defect complex of an oxygen vacancy and an added nitrogen atom near the a-Al$_{2}$O$_{3}$/a-InGaZnO$_{4}$ heterointerface, d$_{int}$ = 5.1 Å (in a-Al$_{2}$O$_{3}$, from interface #2) | TASK (remark: one site in one model; shallow levels aren't counted; includes a wider rearrangement of the stack) | stable charge state at the a-InGaZnO$_{4}$ VBM 4 e | thermodynamically stable charge state for E$_{F}$ at the a-InGaZnO$_{4}$ CBM -1 e
V_O near the a-HfO$_{2}$/a-InGaZnO$_{4}$ interface, distance to interface 1 = 4.0 Å, in a-InGaZnO$_{4}$, Ga coordination number 3 | HISS (remark: one site in one model; shallow levels aren't counted; includes a wider rearrangement of the stack; a lower structure may be missing) | stable charge state at the a-InGaZnO$_{4}$ VBM 2 e | thermodynamically stable charge state for E$_{F}$ at the a-InGaZnO$_{4}$ CBM 0.00 e